Simulation summary

The reaction O-H* + SnCl4 → O-SnCl3* + HCl (first ligand exchange) on hydroxylated β-Ga2O3(010) with a terminal-OH coverage of 5.8 per nm² and a bridging-OH coverage of 5.8 per nm² (1.37 nm² cell) was studied in ωB97M-V//r2SCAN+rVV10 (remark: r2SCAN+rVV10 missed its lab check on barriers; the saddle covers only part of the step), where its Ea from the adsorbed state equals 1.38 eV, its ΔETS with reactants at infinite separation as reference equals -0.43 eV, its reverse barrier height with respect to the products in their adsorbed state equals 0.14 eV and its Ea,overall incl. desorption (largest energy increase from any state to a later one) equals 1.38 eV. The etch step (*Ge)GeCl3 + *Ge-Cl → *Ge + *Ge + GeCl4(g) (GeCl4 leaving, with a neighbour's Cl; once the site has reacted with 2 Cl2) on Si0.5Ge0.5(100)-2×1 capped with one Cl per dimer atom (at a site where one Ge atom starts bonded to Cl at 2.24, Si at 2.38, Si at 2.38, Si at 2.43 Å, 1.22 nm² cell) was studied in rev-vdW-DF2//r2SCAN+rVV10 (remark: r2SCAN+rVV10 missed its lab check on barriers; a lower path may exist; includes the strain of a crowded layer; one random arrangement of the alloy), where its forward barrier measured from an intermediate equals 0.73 eV and its energy barrier of the back reaction from the adsorbed products equals 0.82 eV. The reaction Si-O + H2O → Si-OH + H-O of one molecule with one Si-O bond in densified vitreous SiO2 (at the bond with the lowest transition state found) was studied in rev-vdW-DF2 on r2SCAN+rVV10 geometries (remark: barely checked against measurements; the glass is a bond-switching model; probably about 0.2 eV too low, to judge by coupled cluster on molecules), where its ETS − E(lowest state of the molecule beside the bond) equals 0.49 eV. The reaction Si-H* + HfCp(NMe2)3 → Si-NMe2* + HfH(C5H5)(NMe2)2 (HfCp(NMe2)3 = (cyclopentadienyl)tris(dimethylamido)hafnium) on Si(100)-(2×1), with one H on each dimer atom (1.18 nm² cell) was studied in HSE06-D3(BJ)//r2SCAN+rVV10 (remark: r2SCAN+rVV10 missed its lab check on barriers; a lower path may exist), where its activation barrier relative to the adsorbed state equals 1.09 eV and its ΔE‡ relative to the separated reactants equals 0.28 eV. Within RPBE//r2SCAN+rVV10, the reaction Al (adatom) + In (top layer) → Al (top layer) + In (adatom) (an adatom's exchange into the top layer) on bare InP(110) surface (1.47 nm² cell) (remark: not checked against measurements) is found to have an activation energy of 0.78 eV and an Eb,rev from an intermediate state of 1.70 eV. Within HSE06-D3(BJ)//r2SCAN+rVV10, the etch step (*N)2(*NH)SiF + HF(g) → (*N)2SiF2···*NH2 (HF adding across the Si-N back bond (to *NH); biaxially strained by +2%) on β-Si3N4(0001) surface with 6.0 NH2 groups and 6.0 NH groups per nm² (1.56 nm² cell) (remark: r2SCAN+rVV10 missed its lab check on barriers) is found to have an Ea (from the adsorbed state) of 1.14 eV, a saddle-point energy relative to the separated-reactant asymptote of 0.67 eV and an Ea,rev of 0.43 eV. Within RPBE//r2SCAN+rVV10, the etch step (*C)3SiH + Br(g) → (*C)3Si• + HBr(g) (Br• taking H) on 4H-SiC(0001), with one H on each top Si atom (0.98 nm² cell) (remark: r2SCAN+rVV10 missed its lab check on barriers; no saddle was found; on the hexagonally stacked one of this polytype's two terraces; semilocal DFT tends to lower or remove radicals' barriers) is found to have an Ea (from the adsorbed state) of 0.17 eV. Within RPBE//r2SCAN+rVV10, the reaction H* + H* → H2(g) (recombinative desorption) at the two atoms of one dimer (Si-H and Si-H) on H-covered Si(001)-2×1, with one Ga atom in the nearest like top site that isn't bonded to the site (no H on Ga, 2.36 nm² cell) (remark: r2SCAN+rVV10 missed its lab check on barriers) is found to have an activation energy of 2.52 eV and a reverse barrier height with respect to the products in their adsorbed state of 0.72 eV. The reaction H2 → H* + H* (on the surface's metal atoms) on bare cubic TaN(100), distorted (1.54 nm² cell) was studied in RPBE//r2SCAN+rVV10 (remark: r2SCAN+rVV10 missed its lab check on barriers; a structure isn't fully relaxed; its electronic state is in doubt; the ideal slab's distortion is peculiar to this cell), where its activation barrier relative to the adsorbed state equals 0.42 eV and its ΔE‡ relative to the separated reactants equals 0.57 eV. Within rev-vdW-DF2//r2SCAN+rVV10, the reaction H2O(g) → OH* + H* (dissociative adsorption) at the two atoms of one dimer (bare As and bare As) on clean GaAs(001)-c(4×4)β surface (the dimer is the middle one of its block, 1.28 nm² cell) (remark: r2SCAN+rVV10 missed its lab check on barriers) is found to have an Ea from the adsorbed state of 1.94 eV, a ΔETS with reactants at infinite separation as reference of 1.71 eV and an Ea,rev of 0.50 eV. Within HSE06-D3(BJ)//r2SCAN+rVV10, the reaction GeCl4 → GeCl3* + Cl* on amorphous Al2O3 film surface with an areal OH density of 7.2/nm² (1.11 nm² cell) (remark: r2SCAN+rVV10 missed its lab check on barriers; a lower path may exist; includes a surface proton's move; one patch of a glass that a learned potential made; the saddle may be that of another motion; the slab has a lower form) is found to have an activation barrier relative to the adsorbed state of 0.91 eV. The reaction aniline → NHPh* + H* (by N-H scission, opening one of the surface's Si-N bonds) on amorphous Si2N2O surface terminated with 1.7 NH2, 3.4 OH and 3.4 NH groups per nm² (1.18 nm² cell) was studied in ωB97M-V//r2SCAN+rVV10 (remark: r2SCAN+rVV10 missed its lab check on barriers; its edge-sharing tetrahedra may be unusually reactive; one patch of a glass that a learned potential made; the slab has a lower form), where its activation barrier relative to the adsorbed state equals 1.83 eV and its ΔE‡ relative to the separated reactants equals 0.99 eV. The reaction MoCl4* → MoCl3* + Cl* (further dissociation; following MoCl5 → MoCl4* + Cl*; the grafted Mo is bonded to one Ru of the surface) on bare Ru(0001) surface (1.01 nm² cell) was studied in r2SCAN+rVV10 (remark: not checked against measurements), where its activation energy equals 0.24 eV. The reaction N-H* + RuO4 → N-RuO3(OH)* on NH/TiN(111) (1 ML, adsorbed at the next-layer N sites) (0.93 nm² cell) was studied in RPBE//r2SCAN+rVV10 (remark: r2SCAN+rVV10 missed its lab check on barriers; a structure isn't fully relaxed; includes a rearrangement of the surface), where its activation barrier relative to the adsorbed state equals 0.69 eV.